{"formula": "substrate-free ZrO2 film with a thickness of 5 cation layers, cut parallel to the (111) plane of the polar Pca21 crystal", "case": "polar axis along c, N substituted for O on the positive face and F for O on the negative face, 1 of each per 46 Å² cell", "xc": "r2SCAN+rVV10", "remark": "not checked against measurements", "interplanar spacing of cation planes 1 and 2, indexed from the surface the polarization points toward [Å]": 2.933, "interplanar spacing of cation planes 2 and 3, indexed from the surface the polarization points toward [Å]": 2.970, "interplanar spacing of cation planes 3 and 4, indexed from the surface the polarization points toward [Å]": 2.972, "interplanar spacing of cation planes 4 and 5, indexed from the surface the polarization points toward [Å]": 2.954}
{"formula": "isolated slab with 5 metal-atom layers built from bulk antipolar Pbca HfO2 in the (211) orientation", "case": "ε∥ = +3% (biaxial), both faces clean, (hkl) in the 10.0 × 5.2 × 5.0 Å setting", "xc": "r2SCAN+rVV10", "remark": "not checked against measurements", "distance between cation planes 1 and 2, counting from the side with the higher vacuum potential [Å]": 2.864, "distance between cation planes 2 and 3, counting from the side with the higher vacuum potential [Å]": 2.833, "distance between cation planes 3 and 4, counting from the side with the higher vacuum potential [Å]": 2.850, "distance between cation planes 4 and 5, counting from the side with the higher vacuum potential [Å]": 2.861}
{"formula": "free-standing (110) slab of monoclinic (P21/c) Hf0.5Zr0.5O2 with 8 cation layers", "case": "ordering: alternating Hf/Zr planes, surface substitution: O → 2 F, substitutions per face per cell: 2, cell area: 38 Å²", "xc": "r2SCAN+rVV10", "remark": "not checked against measurements", "distance between cation planes 1 and 2, counting from the side with the higher vacuum potential [Å]": 1.568, "distance between cation planes 2 and 3, counting from the side with the higher vacuum potential [Å]": 2.065, "distance between cation planes 3 and 4, counting from the side with the higher vacuum potential [Å]": 1.545, "distance between cation planes 4 and 5, counting from the side with the higher vacuum potential [Å]": 2.089, "distance between cation planes 5 and 6, counting from the side with the higher vacuum potential [Å]": 1.543, "distance between cation planes 6 and 7, counting from the side with the higher vacuum potential [Å]": 2.065}